We ran DFT-r2SCAN on Sc2MgPd2 (space group P4/mbm) and found that its resistivity times mean free path along worst axis is 23.9 ×10⁻¹⁶ Ω m².
When ScMgPt₂Al₂ (space group P3̄m1, trigonal) is calculated with DFT-r2SCAN, the resistivity times mean free path along worst axis is 10.8 ×10⁻¹⁶ Ω m².